Calculated properties

## non-crystalline In-Ga oxide of metal composition In:Ga = 3:1, O atom (neighbours Ga at 1.90 Å (which has 3 O), Ga at 2.14 Å (4 O), In at 2.19 Å (6 O), In at 2.37 Å (6 O); 2.61 Å from the defect) at an O vacancy (charge 0; the missing O was bonded to 1 In and 2 Ga; nearest metals Ga at 1.6 Å, Ga at 1.9 Å, In at 2.0 Å, Ga at 3.2 Å and In at 3.2 Å)
r²SCAN with half a core hole results
remark: such values missed their lab check; a learned potential made the glass
O K-edge onset energy relative to that of the same atom in the defect-free cell: -0.85 eV
shift of the intensity-weighted mean energy of the O K-edge absorption vs. the same atom with the defect absent: -0.15 eV

## amorphous form of In2O3, O atom (neighbours In at 2.07 Å (which has 5 O), In at 2.17 Å (6 O), In at 2.24 Å (6 O); 2.66 Å from the defect) at an O vacancy (charge +2; the missing O was bonded to 4 In; nearest metals In at 2.1 Å, In at 2.2 Å, In at 2.3 Å, In at 2.7 Å and In at 3.5 Å)
LAK with a full core hole on r²SCAN geometries results
remark: such values missed their lab check; a learned potential made the glass; the structure isn't a minimum in HSE06; includes a lasting rearrangement of the glass
O K-edge onset energy relative to that of the same atom in the defect-free cell: -0.57 eV
shift of the intensity-weighted mean energy of the O K-edge absorption vs. the same atom with the defect absent: -0.09 eV

## amorphous In-Ga-Zn oxide (In:Ga:Zn = 5:1:3), hydroxyl's O at interstitial H (charge +1)
r²SCAN with a full core hole results
remark: such values missed their lab check; a learned potential made the glass; some sites aren't minima in HSE06; some sites include a lasting rearrangement of the glass
O K-edge onset shift relative to the same atom without the defect, averaged over 16 sites: 1.84 eV
shift in the O K-edge onset energy relative to the same atom in the defect-free structure, lowest value among 16 sites: 1.39 eV
highest value over 16 sites of the oxygen K-edge X-ray absorption onset shift, referenced to the same atom without the defect: 2.26 eV
O K-edge onset shift std. dev. (1σ, 16 sites): 0.28 eV
O K-edge XANES onset energy shift with respect to the same atom in the defect-free host, averaged over the 6 sites where the absorber is bonded to 2 In and 1 Zn: 1.94 eV
shift of the onset of the O K-edge absorption (relative to the same atom without the defect, mean over the 5 sites where it's bonded to 3 In): 1.73 eV

## amorphous indium gallium zinc oxide with an atomic ratio of In:Ga:Zn = 4:2:3, O atom (neighbours Ga at 1.79 Å (which has 4 O), Zn at 2.03 Å (4 O), In at 2.06 Å (5 O); 2.32 Å from the defect) at an O vacancy (charge +2; the missing O was bonded to 2 In, 1 Ga and 1 Zn; nearest metals Ga at 2.1 Å, In at 2.4 Å, In at 2.5 Å, Zn at 2.7 Å and In at 3.0 Å)
LAK with a full core hole on r²SCAN geometries results
remark: such values missed their lab check; a learned potential made the glass
O K-edge onset energy relative to that of the same atom in the defect-free cell: 0.47 eV
shift of the intensity-weighted mean energy of the O K-edge absorption vs. the same atom with the defect absent: -0.24 eV

## amorphous In-Ga-Zn oxide (In:Ga:Zn = 2:2:1), O atom (of a hydroxyl; neighbours Ga at 1.92 Å (which has 5 O), Zn at 2.00 Å (4 O); H at 0.995 Å; 1.0 Å from the defect) at interstitial H (charge +1; as a hydroxyl; nearest metals Ga at 2.3 Å, Zn at 2.5 Å, Zn at 2.9 Å, In at 3.0 Å and In at 3.1 Å)
r²SCAN with a full core hole results
remark: such values missed their lab check; a learned potential made the glass
O K-edge onset energy relative to that of the same atom in the defect-free cell: 1.93 eV
shift of the intensity-weighted mean energy of the O K-edge absorption vs. the same atom with the defect absent: 0.86 eV

## amorphous indium gallium zinc oxide with an atomic ratio of In:Ga:Zn = 1:1:2, O atom (neighbours Ga at 1.89 Å (which has 3 O), Zn at 1.98 Å (4 O), Zn at 2.07 Å (4 O), In at 2.27 Å (6 O); 2.43 Å from the defect) at an O vacancy (charge 0; the missing O was bonded to 2 Ga and 1 Zn; nearest metals Ga at 1.4 Å, Ga at 1.4 Å, Zn at 2.1 Å, In at 3.1 Å and Zn at 3.2 Å)
r²SCAN with a full core hole results
remark: such values missed their lab check; a learned potential made the glass
O K-edge onset energy relative to that of the same atom in the defect-free cell: 0.46 eV
shift of the intensity-weighted mean energy of the O K-edge absorption vs. the same atom with the defect absent: -0.38 eV

## InGaZnO4 in a low-density amorphous state at 4.75 g/cm³, O atom (neighbours Ga at 1.79 Å (which has 4 O), In at 2.09 Å (5 O), In at 2.21 Å (4 O); 2.82 Å from the defect) at an O vacancy (charge 0; the missing O was bonded to 1 In, 1 Ga and 1 Zn; nearest metals In at 1.5 Å, Zn at 1.7 Å, Ga at 2.7 Å, Zn at 2.9 Å and Zn at 3.5 Å)
r²SCAN with half a core hole results
remark: such values missed their lab check; a learned potential made the glass; includes a lasting rearrangement of the glass
O K-edge onset energy relative to that of the same atom in the defect-free cell: -0.42 eV
shift of the intensity-weighted mean energy of the O K-edge absorption vs. the same atom with the defect absent: -0.09 eV

## amorphous In-Ga-Zn oxide (In:Ga:Zn = 3:1:1), O atom (of a hydroxyl; neighbours In at 2.24 Å (which has 5 O), In at 2.33 Å (6 O), In at 2.37 Å (6 O), Zn at 2.49 Å (5 O); H at 0.972 Å; 0.97 Å from the defect) at interstitial H (charge +1; as a hydroxyl; nearest metals Zn at 2.5 Å, In at 2.7 Å, Zn at 2.7 Å, In at 2.8 Å and Zn at 2.8 Å)
r²SCAN with half a core hole results
remark: such values missed their lab check; a learned potential made the glass
O K-edge onset energy relative to that of the same atom in the defect-free cell: 2.54 eV
shift of the intensity-weighted mean energy of the O K-edge absorption vs. the same atom with the defect absent: 1.77 eV

## amorphous indium gallium zinc oxide with an atomic ratio of In:Ga:Zn = 3:1:2, O atom (neighbours Zn at 1.97 Å (which has 3 O), Zn at 2.00 Å (4 O), Zn at 2.09 Å (4 O), In at 2.10 Å (5 O); 2.43 Å from the defect) at an O vacancy (charge 0; the missing O was bonded to 2 In and 2 Zn; nearest metals Zn at 1.7 Å, In at 2.0 Å, Zn at 2.3 Å, In at 2.5 Å and In at 3.2 Å)
LAK with a full core hole on r²SCAN geometries results
remark: such values missed their lab check; a learned potential made the glass; it may ionize in a larger cell
O K-edge onset energy relative to that of the same atom in the defect-free cell: 0.06 eV
shift of the intensity-weighted mean energy of the O K-edge absorption vs. the same atom with the defect absent: -0.24 eV

## amorphous In-Ga-Zn oxide (In:Ga:Zn = 1:3:2), O atom (neighbours Ga at 1.87 Å (which has 5 O), Ga at 1.90 Å (4 O), Zn at 1.98 Å (4 O); 3.96 Å from the defect) at an O vacancy (charge +2; the missing O was bonded to 1 In, 1 Ga and 1 Zn; nearest metals In at 2.2 Å, Ga at 2.5 Å, Zn at 2.7 Å, Zn at 3.0 Å and Ga at 3.8 Å)
r²SCAN with a full core hole results
remark: such values missed their lab check; a learned potential made the glass; includes a lasting rearrangement of the glass
O K-edge onset energy relative to that of the same atom in the defect-free cell: 0.45 eV
shift of the intensity-weighted mean energy of the O K-edge absorption vs. the same atom with the defect absent: -0.02 eV

## amorphous In-Ga-Zn oxide (In:Ga:Zn = 2:1:1), O atom (neighbours Ga at 1.89 Å (which has 4 O), In at 2.07 Å (4 O), In at 2.30 Å (6 O); 2.07 Å from the defect) at an O vacancy (charge +2; the missing O was bonded to 4 In; nearest metals In at 2.1 Å, In at 2.2 Å, In at 2.6 Å, In at 2.9 Å and In at 3.5 Å)
r²SCAN with a full core hole results
remark: such values missed their lab check; a learned potential made the glass
O K-edge onset energy relative to that of the same atom in the defect-free cell: -0.61 eV
shift of the intensity-weighted mean energy of the O K-edge absorption vs. the same atom with the defect absent: -0.39 eV

## amorphous In-Ga-Zn oxide (In:Ga:Zn = 4:1:1), O atom (neighbours Ga at 1.87 Å (which has 5 O), In at 2.08 Å (6 O), In at 2.14 Å (5 O); 2.56 Å from the defect) at an O vacancy (charge 0; the missing O was bonded to 3 In and 1 Zn; nearest metals In at 1.7 Å, In at 2.1 Å, Zn at 2.3 Å, In at 2.4 Å and Zn at 3.3 Å)
r²SCAN with a full core hole results
remark: such values missed their lab check; a learned potential made the glass; it may ionize in a larger cell
O K-edge onset energy relative to that of the same atom in the defect-free cell: -0.13 eV
shift of the intensity-weighted mean energy of the O K-edge absorption vs. the same atom with the defect absent: 0.09 eV

## non-crystalline In-Ga oxide of metal composition In:Ga = 1:1, O atom (neighbours Ga at 1.87 Å (which has 4 O), Ga at 1.88 Å (4 O), Ga at 1.91 Å (3 O); 3.16 Å from the defect) at an O vacancy (charge 0; the missing O was bonded to 2 In and 1 Ga; nearest metals Ga at 1.5 Å, In at 1.7 Å, In at 2.7 Å, Ga at 3.1 Å and Ga at 3.2 Å)
r²SCAN with a full core hole results
remark: such values missed their lab check; a learned potential made the glass
O K-edge onset energy relative to that of the same atom in the defect-free cell: -0.27 eV
shift of the intensity-weighted mean energy of the O K-edge absorption vs. the same atom with the defect absent: 0.21 eV

## non-crystalline In-Zn oxide of metal composition In:Zn = 1:1, O atom (neighbours Zn at 2.02 Å (which has 3 O), Zn at 2.03 Å (5 O), In at 2.06 Å (5 O), In at 2.15 Å (5 O); 2.67 Å from the defect) at an O vacancy (charge 0; the missing O was bonded to 3 In and 1 Zn; nearest metals Zn at 1.8 Å, In at 2.0 Å, In at 2.5 Å, In at 2.7 Å and Zn at 2.8 Å)
LAK with a full core hole on r²SCAN geometries results
remark: such values missed their lab check; a learned potential made the glass
O K-edge onset energy relative to that of the same atom in the defect-free cell: -0.42 eV
shift of the intensity-weighted mean energy of the O K-edge absorption vs. the same atom with the defect absent: 0.00 eV

## amorphous form of Ga2O3, O atom (neighbours Ga at 1.85 Å (which has 4 O), Ga at 1.89 Å (4 O), Ga at 2.05 Å (5 O); 3.57 Å from the defect) at an O vacancy (charge 0; the missing O was bonded to 2 Ga; nearest metals Ga at 1.3 Å, Ga at 1.6 Å, Ga at 3.0 Å, Ga at 3.5 Å and Ga at 3.7 Å)
LAK with a full core hole on r²SCAN geometries results
remark: such values missed their lab check; a learned potential made the glass; includes a lasting rearrangement of the glass
O K-edge onset energy relative to that of the same atom in the defect-free cell: -0.41 eV
shift of the intensity-weighted mean energy of the O K-edge absorption vs. the same atom with the defect absent: 0.28 eV

## amorphous In-Ga-Zn oxide (In:Ga:Zn = 10:1:1), O atom (neighbours Ga at 1.86 Å (which has 4 O), In at 2.06 Å (5 O), In at 2.17 Å (3 O); 3.22 Å from the defect) at an O vacancy (charge 0; the missing O was bonded to 3 In; nearest metals In at 1.4 Å, In at 2.1 Å, In at 2.2 Å, In at 3.2 Å and In at 3.6 Å)
LAK with a full core hole on r²SCAN geometries results
remark: such values missed their lab check; a learned potential made the glass
O K-edge onset energy relative to that of the same atom in the defect-free cell: -0.73 eV
shift of the intensity-weighted mean energy of the O K-edge absorption vs. the same atom with the defect absent: -0.19 eV

## amorphous indium gallium zinc oxide with an atomic ratio of In:Ga:Zn = 2:1:2, O atom (neighbours Zn at 1.93 Å (which has 4 O), Zn at 1.98 Å (4 O), Zn at 2.00 Å (4 O), In at 2.11 Å (5 O); 2.29 Å from the defect) at an O vacancy (charge +2; the missing O was bonded to 1 Ga and 3 Zn; nearest metals Ga at 1.8 Å, Zn at 2.0 Å, Zn at 2.2 Å, Zn at 2.7 Å and In at 3.6 Å)
r²SCAN with half a core hole results
remark: such values missed their lab check; a learned potential made the glass
O K-edge onset energy relative to that of the same atom in the defect-free cell: 0.21 eV
shift of the intensity-weighted mean energy of the O K-edge absorption vs. the same atom with the defect absent: -0.20 eV

## amorphous indium gallium zinc oxide with an atomic ratio of In:Ga:Zn = 1:3:6, O atom (of a hydroxyl; neighbours Ga at 1.86 Å (which has 4 O), Zn at 1.91 Å (4 O); H at 1.005 Å; 1.0 Å from the defect) at interstitial H (charge +1; as a hydroxyl; nearest metals Zn at 2.4 Å, Ga at 2.5 Å, Zn at 2.6 Å, Zn at 2.8 Å and Zn at 2.9 Å)
r²SCAN with half a core hole results
remark: such values missed their lab check; a learned potential made the glass
O K-edge onset energy relative to that of the same atom in the defect-free cell: 2.15 eV
shift of the intensity-weighted mean energy of the O K-edge absorption vs. the same atom with the defect absent: 1.52 eV

## amorphous In-Ga-Zn oxide (In:Ga:Zn = 5:1:6), O atom (neighbours Zn at 1.96 Å (which has 3 O), Zn at 1.97 Å (4 O), In at 2.11 Å (5 O), In at 2.16 Å (5 O); 2.71 Å from the defect) at an O vacancy (charge 0; the missing O was bonded to 2 In and 2 Zn; nearest metals Zn at 1.7 Å, In at 1.8 Å, In at 2.0 Å, Zn at 2.4 Å and Zn at 3.1 Å)
r²SCAN with half a core hole results
remark: such values missed their lab check; a learned potential made the glass
O K-edge onset energy relative to that of the same atom in the defect-free cell: -0.03 eV
shift of the intensity-weighted mean energy of the O K-edge absorption vs. the same atom with the defect absent: -0.14 eV